First-principles data

α-Al$_{2}$O$_{3}$ (space group R$\bar{3}$c, No. 167), pair made of hafnium substituting for aluminum and zinc substituting for aluminum, spin-1/2 center with charge +1 and roughly C1 symmetry | PBEsol on HSE06 geometries (remark: HSE06, which gave the structure, may spread the hole too far) | integrated spin density summed over all Al sites 0.00 electrons | integrated spin density summed over all Hf sites 0.00 electrons | integrated spin density summed over all O sites 0.89 electrons | integrated spin density summed over all Zn sites 0.12 electrons
wurtzite AlN (space group P63mc), Sn on Al's site, charge 0, spin 1/2, about Cs symmetry | r²SCAN on HSE06 geometries (remark: this charge is never the stable one) | integrated spin density summed over all Al sites 0.14 electrons | integrated spin density summed over all N sites 0.60 electrons | integrated spin density summed over all Sn sites 0.26 electrons